Calculated properties

Li$_2$SnTeO$_6$ (space group Pnn2, no. 34) | r²SCAN, averaged at 300 K, over all directions | average hole effective mass 2.84 m₀
K2SnO3 (space group Pnma) | r²SCAN, averaged at 300 K, over all directions | average hole effective mass 6.28 m₀
Sr$_3$GeO$_5$ (space group I4cm, no. 108) | r²SCAN+rVV10, averaged at 300 K | average hole effective mass 2.01 m₀
SrBiO$_3$ (space group R3, no. 146) | r²SCAN, without spin-orbit coupling, averaged at 300 K, over all directions | average hole effective mass 14.13 m₀
YWN$_3$ (space group C2/c, no. 15) | r²SCAN, averaged at 300 K, over all directions | average hole effective mass 1.14 m₀
Y$_3$Ga$_5$O$_{12}$ garnet | r²SCAN, averaged at 300 K, over all directions | average hole effective mass 5.76 m₀
monoclinic Lu$_4$Al$_2$O$_9$ | r²SCAN, averaged at 300 K, over all directions | average hole effective mass 10.80 m₀
cinnabar (HgS) (space group P3121) | r²SCAN+rVV10, averaged at 300 K | average hole effective mass 1.69 m₀
CaMg2As2 (space group P-3m1) | r²SCAN, averaged at 300 K, over all directions | average hole effective mass 0.44 m₀
YMoN$_3$ (space group C2/c, no. 15) | r²SCAN, averaged at 300 K, over all directions | average hole effective mass 1.08 m₀
KTlSiSe3 (space group C2/m) | r²SCAN+rVV10, averaged at 300 K | average hole effective mass 1.13 m₀
BaTe$_3$O$_7$ (space group P2$_1$/c, no. 14) | r²SCAN, without spin-orbit coupling, averaged at 300 K, over all directions | average hole effective mass 15.17 m₀